Calculated properties

We ran r²SCAN+D4 on a (001) slab of tetragonal MgNaSb (P4/nmm) (d$_{slab}$ = 7.6 Å) and found that its ionization energy is 3.27 eV. We ran vdW-DF3-opt2 on a (11$\bar{2}$0) slab of rhombohedral BaF$_{6}$Ti (R$\bar{3}$m) (d$_{slab}$ = 14.8 Å) and found that its ionization energy is 9.28 eV. We ran r²SCAN+D3(BJ) on an isolated sheet of 4H-I$_{2}$Pb (P6$_{3}$mc) (2L) and found that its ionization energy is 6.58 eV. We ran HSE06 on a (100) slab of tetragonal As$_{2}$CrCuSr (I$\bar{4}$m2) (d$_{slab}$ = 4.0 Å) and found that its ionization energy is 4.61 eV. When a sheet of Pt3SeS5 (Cm) (1 layer) is calculated with N12-SX (remark: doubtful), the ionization energy is 6.57 eV. We ran r²SCAN+D3(BJ)-ATM on a (311) slab of alpha-Li$_{2}$O (d$_{slab}$ = 5.5 Å) and found that its ionization energy is 3.81 eV. When a (010) slab of M-GdNbO$_{4}$ (d$_{slab}$ = 11.0 Å) is calculated with PBEsol, the ionization energy is 7.03 eV. When a (010) slab of monoclinic ordered In$_{0.5}$Ga$_{1.5}$NAs (Cm) (d$_{slab}$ = 5.4 Å) is calculated with HSE03, the ionization energy is 5.23 eV. We ran HISS on an isolated sheet of monoclinic ClIZr (C2/m) (2L) and found that its ionization energy is 4.67 eV. We ran MVS on an isolated sheet of SbScSe$_{2}$Te (remark: doubtful) and found that its ionization energy is 5.14 eV. We ran r²SCAN on a (10$\bar{1}$0) slab of rhombohedral BeCs$_{4}$P$_{2}$ (R$\bar{3}$m) (d$_{slab}$ = 5.2 Å) and found that its ionization energy is 1.21 eV. We ran PBEsol on Mo at the W position (next to 2 Se and 4 Te) in a sheet of ordered WSe$_{0.5}$Te$_{1.5}$ (1 out of 12) (remark: doubtful) and found that its ionization energy is 4.96 eV. We ran PBEsol+D3(BJ) on a (110) slab of tetragonal ordered GaP$_{0.5}$Sb$_{0.5}$ (I$\bar{4}$2d) (d$_{slab}$ = 4.1 Å) and found that its ionization energy is 5.11 eV. We ran r²SCAN on a (11$\bar{2}$0) slab of rhombohedral AlCuF$_{6}$ (R$\bar{3}$) (d$_{slab}$ = 4.8 Å) and found that its ionization energy is 10.42 eV. We ran r²SCAN on a (010) slab of monoclinic O$_{2}$S$_{2}$SnSr$_{2}$ (C2/m) (d$_{slab}$ = 3.8 Å) and found that its ionization energy is 6.63 eV. When a (101) slab of scheelite CaO$_{4}$W (d$_{slab}$ = 4.7 Å) is calculated with vdW-DF-C09, the ionization energy is 6.97 eV. When a (11$\bar{2}$0) slab of trigonal Ag$_{2}$CaSe$_{2}$ (P$\bar{3}$m1) (d$_{slab}$ = 8.6 Å) is calculated with LDA, the ionization energy is 4.95 eV. We ran SCAN+rVV10 on a (100) slab of orthorhombic Au$_{2}$Se$_{4}$SiSr (I222) (d$_{slab}$ = 9.8 Å) and found that its ionization energy is 5.31 eV. We ran HISS on a (100) slab of tetragonal AlBiO$_{6}$Sr$_{2}$ (I4/m) (d$_{slab}$ = 11.1 Å) and found that its ionization energy is 7.18 eV. We ran PBEsol on the (11-20) surface of InSbTe2 (R3m) (4.3 Å film) and found that its ionization energy is 4.68 eV. When an isolated sheet of orthorhombic InSbTe$_{3}$ (Pnma) (2L) is calculated with HSE06+D3(BJ), the ionization energy is 5.27 eV. We ran HSE06 on a (110) slab of tetragonal BCaN$_{3}$Sr$_{2}$ (P4/mmm) (d$_{slab}$ = 10.4 Å) and found that its ionization energy is 3.01 eV. We ran PBEsol on a (110) slab of cubic Ba$_{2}$HoO$_{6}$Ta (Fm$\bar{3}$m) (d$_{slab}$ = 5.9 Å) and found that its ionization energy is 4.39 eV. When an isolated sheet of S$_{2}$Se$_{4}$Sn$_{3}$ is calculated with LAK, the ionization energy is 6.41 eV. We ran HSE06 on a (100) slab of tetragonal Br$_{2}$Cl$_{4}$Cs$_{2}$Ir (I4/mmm) (d$_{slab}$ = 11.1 Å) (remark: doubtful: the cells may be in different spin or electronic states, so their differences needn't come from the stated change) and found that its ionization energy is 7.09 eV. We ran r²SCAN+D3(BJ) on a (11$\bar{2}$0) slab of rhombohedral BiInO$_{3}$ (R3c) (d$_{slab}$ = 11.7 Å) and found that its ionization energy is 6.15 eV. We ran BEEF-vdW on the (10-11) surface of RaAs2O6 (P-31m) (7.0 Å film) and found that its ionization energy is 6.18 eV. We ran HSE06 on a (100) slab of tetragonal As$_{2}$BaMg$_{2}$ (I4/mmm) (d$_{slab}$ = 4.3 Å) and found that its ionization energy is 4.07 eV. We ran LDA on an isolated sheet of monoclinic Se$_{10}$Sn$_{3}$Zr$_{2}$ (C2/m) (1 layer thick) and found that its ionization energy is 5.97 eV. When a (001) slab of monoclinic Al$_{3}$O$_{6}$Y (C2/c) (d$_{slab}$ = 10.2 Å) is calculated with r²SCAN+D3(BJ)-ATM, the ionization energy is 6.45 eV. We ran r²SCAN on a (11$\bar{2}$0) slab of rhombohedral O$_{6}$Pb$_{3}$Sn (R$\bar{3}$) (d$_{slab}$ = 8.9 Å) (remark: doubtful: the cells may differ in a second way, such as a distortion that only some of them made, so their differences needn't come from the stated change) and found that its ionization energy is 5.66 eV. We ran MGGAC on a (100) slab of monoclinic RuSeTe (P2$_{1}$/c) (d$_{slab}$ = 12.3 Å) and found that its ionization energy is 5.09 eV.